{"compound": "AgGaP2Se4S2", "space_group": "C2", "method": "HSE06+D3(BJ)", "B_0 [GPa]": 36}